DFT results

Crystal & Space group & System & Theory & Remark & Net spin moment of the cell [μB] & Largest spin moment on one atom [μB] \\
\hline
ZrCuBr$_6$ & C2 & neutral Zr vacancy (VZr), 32-atom cell & LDA & doubtful: the moment doesn't fit the electron count, so bands are partly filled on this k-mesh & 1.845 & 0.323 \\